DFT results

Al(iPr-amd)(CH3)2 adsorbed on Al/Cu-terminated η2-CuAl(001) (axes b < c < a), iPr-amd: N,N'-diisopropylacetamidinate by optB88-vdW//rev-vdW-DF2 (remark: the same calculation in rev-vdW-DF2 missed its lab check on binding energies) => harmonic-oscillator adsorption free energy at 10 Pa, 200 °C 0.25 eV, harmonic-oscillator adsorption free energy at 10 Pa, 300 °C 0.62 eV, harmonic-oscillator adsorption free energy at 10 Pa, 400 °C 0.98 eV
MoBr3 adspecies on the Si termination of Mo5Si3(110) by RPBE//rev-vdW-DF2 (remark: the same calculation in rev-vdW-DF2 missed its lab check on binding energies) => harmonic-oscillator adsorption free energy at 10 Pa, 200 °C -1.97 eV, harmonic-oscillator adsorption free energy at 10 Pa, 300 °C -1.66 eV, harmonic-oscillator adsorption free energy at 10 Pa, 400 °C -1.36 eV
CH3CH(CH3)NCHCHNC(CH2)CH3 adspecies on the Al termination of NiAl(100) by RPBE//rev-vdW-DF2 (remark: the same calculation in rev-vdW-DF2 missed its lab check on binding energies) => harmonic-oscillator adsorption free energy at 10 Pa, 200 °C -1.14 eV, harmonic-oscillator adsorption free energy at 10 Pa, 300 °C -0.79 eV, harmonic-oscillator adsorption free energy at 10 Pa, 400 °C -0.44 eV
Al(N(CH3)2)I2 adsorbed on Al-terminated D023-ZrAl3(110) by RPBE//rev-vdW-DF2 (remark: the same calculation in rev-vdW-DF2 missed its lab check on binding energies; some starts fell apart, so it may be short-lived) => harmonic-oscillator adsorption free energy at 10 Pa, 200 °C -0.02 eV, harmonic-oscillator adsorption free energy at 10 Pa, 300 °C 0.28 eV, harmonic-oscillator adsorption free energy at 10 Pa, 400 °C 0.57 eV
C2H2 on Ir(100) by optB88-vdW//rev-vdW-DF2 (remark: the same calculation in rev-vdW-DF2 missed its lab check on binding energies) => harmonic-oscillator adsorption free energy at 10 Pa, 200 °C -2.28 eV, harmonic-oscillator adsorption free energy at 10 Pa, 300 °C -2.02 eV, harmonic-oscillator adsorption free energy at 10 Pa, 400 °C -1.76 eV
RuF3 on the Al/Ru-terminated (110) surface of RuAl by RPBE//rev-vdW-DF2 (remark: the same calculation in rev-vdW-DF2 missed its lab check on binding energies) => harmonic-oscillator adsorption free energy at 10 Pa, 200 °C -2.51 eV, harmonic-oscillator adsorption free energy at 10 Pa, 300 °C -2.20 eV, harmonic-oscillator adsorption free energy at 10 Pa, 400 °C -1.90 eV
H2 adsorbed on Al/Cu-terminated θ-CuAl2(101) by optB88-vdW//rev-vdW-DF2 (remark: the same calculation in rev-vdW-DF2 missed its lab check on binding energies) => harmonic-oscillator adsorption free energy at 10 Pa, 200 °C 0.62 eV, harmonic-oscillator adsorption free energy at 10 Pa, 300 °C 0.75 eV, harmonic-oscillator adsorption free energy at 10 Pa, 400 °C 0.88 eV
Rh(CH2CHCH2)3 on Rh(100) by RPBE//rev-vdW-DF2 (remark: the same calculation in rev-vdW-DF2 missed its lab check on binding energies; a bond is so stretched that an adsorbate may be little more than its pieces) => harmonic-oscillator adsorption free energy at 10 Pa, 200 °C -0.24 eV, harmonic-oscillator adsorption free energy at 10 Pa, 300 °C 0.05 eV, harmonic-oscillator adsorption free energy at 10 Pa, 400 °C 0.34 eV
AlH3(N(CH3)3) surface species on Pt(111) by optB88-vdW//rev-vdW-DF2 (remark: the same calculation in rev-vdW-DF2 missed its lab check on binding energies) => harmonic-oscillator adsorption free energy at 10 Pa, 200 °C 0.51 eV, harmonic-oscillator adsorption free energy at 10 Pa, 300 °C 0.74 eV, harmonic-oscillator adsorption free energy at 10 Pa, 400 °C 0.97 eV
CH2CHCCH adspecies on the Al termination of Ni2Al3(10-11) by RPBE//rev-vdW-DF2 (remark: the same calculation in rev-vdW-DF2 missed its lab check on binding energies) => harmonic-oscillator adsorption free energy at 10 Pa, 200 °C -1.20 eV, harmonic-oscillator adsorption free energy at 10 Pa, 300 °C -0.90 eV, harmonic-oscillator adsorption free energy at 10 Pa, 400 °C -0.59 eV
BH2N(C(CH3)(NCH3))(CH3)* on Co(0001) by optB88-vdW//rev-vdW-DF2 (remark: the same calculation in rev-vdW-DF2 missed its lab check on binding energies; a lower, chelated state may have been missed) => harmonic-oscillator adsorption free energy at 10 Pa, 400 °C -0.20 eV
Al(iPr-amd)(CH3)2 adsorbed on Al/Co-terminated CoAl(110), iPr-amd: N,N'-diisopropylacetamidinate by optB88-vdW//rev-vdW-DF2 (remark: the same calculation in rev-vdW-DF2 missed its lab check on binding energies) => harmonic-oscillator adsorption free energy at 10 Pa, 200 °C 0.27 eV
SiHBr3* on Si-terminated ZrSi2(021) (c < a < b) by rev-vdW-DF2 (remark: this method missed its lab check on binding energies) => harmonic-oscillator adsorption free energy at 10 Pa, 200 °C 0.77 eV, harmonic-oscillator adsorption free energy at 10 Pa, 300 °C 1.03 eV, harmonic-oscillator adsorption free energy at 10 Pa, 400 °C 1.28 eV
adsorbed PF3 on the Mo–Si-terminated t-MoSi2(110) surface (t = tetragonal) by rev-vdW-DF2 (remark: this method missed its lab check on binding energies) => harmonic-oscillator adsorption free energy at 10 Pa, 200 °C -0.49 eV, harmonic-oscillator adsorption free energy at 10 Pa, 300 °C -0.24 eV, harmonic-oscillator adsorption free energy at 10 Pa, 400 °C 0.01 eV
NO adsorbed on the TiSi2 (131) facet terminated by silicon and titanium (C54 structure, a axis shortest, c axis longest) by RPBE//rev-vdW-DF2 (remark: the same calculation in rev-vdW-DF2 missed its lab check on binding energies) => harmonic-oscillator adsorption free energy at 10 Pa, 200 °C -1.66 eV, harmonic-oscillator adsorption free energy at 10 Pa, 300 °C -1.40 eV, harmonic-oscillator adsorption free energy at 10 Pa, 400 °C -1.14 eV
SiH3OC(CH3)(CHC(CH3)(O)) adsorbed on Ni/Si-terminated NiSi(010) (axes b < a < c) by r2SCAN+rVV10//rev-vdW-DF2 (remark: the same calculation in rev-vdW-DF2 missed its lab check on binding energies; a lower, chelated state may have been missed) => harmonic-oscillator adsorption free energy at 10 Pa, 200 °C -2.11 eV, harmonic-oscillator adsorption free energy at 10 Pa, 300 °C -1.76 eV, harmonic-oscillator adsorption free energy at 10 Pa, 400 °C -1.40 eV